{"formula": "AlMe2Cl adsorbed on bare Si0.5Ge0.5(100), with buckled dimers (p(2×2))", "case": "coverage 0.82 per nm², intact", "xc": "ωB97M-V//r²SCAN+rVV10", "remark": "the same calculation in r2SCAN+rVV10 missed its lab check; one random arrangement of the alloy; at best metastable, as a reacted form is lower in r2SCAN+rVV10", "adsorption energy relative to ½ [AlMe2Cl]2 [eV]": -1.23}
{"formula": "the reaction cyclo[C(CH2CH3)(SiCl)CHCHCHCH]* → cyclo[C(CH2CH3)(Si)CHCHCHCH]* + Cl* on Ni/Si-terminated NiSi(111)", "xc": "optB88-vdW//rev-vdW-DF2", "remark": "the same calculation in rev-vdW-DF2 missed its lab check; the surface itself rearranges; the barrier may be too low, as DFT didn't follow the whole path", "intrinsic activation energy of the surface step, from the adsorbed reactant [eV]": 0.58}
{"formula": "reaction IrCp(CO)2(g) + 1/2 CH3CH(CH3)OH(g) → Ir(s) + CpH(g) + 1/2 CH3C(CH2)OH(g) + 2 CO(g)", "xc": "r²SCAN+rVV10//rev-vdW-DF2", "remark": "this method missed its lab check, putting depositions too far uphill", "electronic reaction energy ΔE_r [eV]": 1.96, "Δ_rG at 200 °C, p_i = 1 bar for every gas [eV]": 0.40, "Δ_rG at 300 °C, p_i = 1 bar for every gas [eV]": 0.11, "Δ_rG at 400 °C, p_i = 1 bar for every gas [eV]": -0.18}
{"formula": "CdS", "sg": "P63mc", "case": "Ga_Cd at the (0001) I2 stacking fault, charge +1", "xc": "DFT-r2SCAN", "remark": "not checked against measurements", "dopant segregation energy at the site closest to the fault plane, taken from the side of the polar fault with the lower dopant energy, negative values meaning segregation is favored [eV]": 0.038, "minimum segregation energy over sites near the planar fault, for the side of the polar fault on which the defect has the lower energy, negative if bound to the fault [eV]": 0.001}
{"formula": "gaseous GeF(OH)⁺", "case": "doublet, cation of: fluoro(hydroxo)germanium", "xc": "ωB97X-D3(BJ)", "R_Ge–F [angstrom]": 1.681, "R_Ge–O [angstrom]": 1.719, "F-Ge-O bond angle [°]": 113}
{"formula": "hexafluorobutadiene adsorbed on bare TiN(100)", "case": "coverage 0.86 per nm², reacted: split into C4F5 (on Ti) and F (on Ti), 1 C-F bond opened", "xc": "rev-vdW-DF2", "remark": "the same calculation in r2SCAN+rVV10 missed its lab check; other products may be lower", "E_ads for reactive adsorption from the gas phase (negative if exothermic) [eV]": -3.47}
{"formula": "adsorbed Al(CH3CH(CH2)CH3)I on Al3Sc(111) with mixed Al/Sc termination", "xc": "r²SCAN+rVV10//rev-vdW-DF2", "remark": "the same calculation in rev-vdW-DF2 missed its lab check", "formation energy relative to Al(s), CH4(g), HI(g) and H2(g) [eV]": 0.18}
{"formula": "the aqueous cleavage of the Si-C bond of Si(CH2SiH3)F2-CH2SiH3 (a cluster model of SiC or SiCO) by water", "case": "3 further explicit waters, in pure water, direct path with no adduct", "xc": "LC-ωPBE-D3(BJ)/SMD//B3LYP-D4", "remark": "this method missed its lab check", "Gibbs energy change ΔG for forming the prereaction complex from the separated reactants at 25 °C [kJ mol⁻¹]": 25.7, "Gibbs energy of the transition state relative to the separated reactants (Si-O forms, Si-C breaks and 4 H transfers, 25 °C) [kJ/mol]": 169.8, "Gibbs energy ΔG of the post-reactive complex relative to the reactants at infinite separation (25 °C) [kJ mol⁻¹]": -62.9}